Simulation summary

4-layer GaS with AbbA BccB CbbC BccB stacking, stacking listed bottom to top, anions in uppercase / optB86b-vdW (remark: not checked against measurements) / spacing between the facing atomic planes of layers 1 and 2 (from the bottom): 3.123 Å / spacing between the facing atomic planes of layers 2 and 3 (from the bottom): 3.154 Å / spacing between the facing atomic planes of layers 3 and 4 (from the bottom): 3.161 Å
a 5-layer stack of H-MoTe2 in AbA CaC BcB CaC AbA stacking, sites lettered from the bottom, anions in capitals / r2SCAN+rVV10 / spacing between the facing atomic planes of layers 1 and 2 (from the bottom): 3.567 Å / spacing between the facing atomic planes of layers 2 and 3 (from the bottom): 3.560 Å / spacing between the facing atomic planes of layers 3 and 4 (from the bottom): 3.560 Å / spacing between the facing atomic planes of layers 4 and 5 (from the bottom): 3.567 Å
a 5-layer stack of InSe in AbbA CaaC AbbA BccB CaaC stacking, sites lettered from the bottom, anions in capitals / r2SCAN+rVV10 / spacing between the facing atomic planes of layers 1 and 2 (from the bottom): 3.123 Å / spacing between the facing atomic planes of layers 2 and 3 (from the bottom): 3.111 Å / spacing between the facing atomic planes of layers 3 and 4 (from the bottom): 3.111 Å / spacing between the facing atomic planes of layers 4 and 5 (from the bottom): 3.121 Å